Computed values

When Sc$_{3}$SeP$_{2}$ in #71 is calculated with LDA, the formation energy from the elements is -1.71 eV per atom.
When SnPtO4 in I41md is calculated with rSCAN (remark: doubtful: it includes the strain energy of another functional's geometry), the formation energy from the elements is -1.29 eV per atom.
When PbSe2 in I4/mcm is calculated with TPSS, the formation energy from the elements is -0.39 eV per atom.
When W$_{3}$ZnCd$_{2}$Al$_{6}$ in #69 is calculated with HSE06, the formation energy from the elements is 0.06 eV per atom.
We ran HSE06 on Ta2Cr3Mn in R-3m and found that its formation energy from the elements is 0.74 eV per atom.
When CsK$_{2}$Al$_{3}$Bi$_{3}$H$_{3}$ in #146 is calculated with SevenNet-l3i5 (machine-learned potential), the formation energy from the elements is -0.28 eV per atom.
We ran rMS-RPBEl on LuGe$_{2}$NbO$_{8}$ in #82 and found that its formation energy from the elements is -2.16 eV per atom.
We ran LDA on Ca$_{2}$OTe in #129 and found that its formation energy from the elements is -2.49 eV per atom.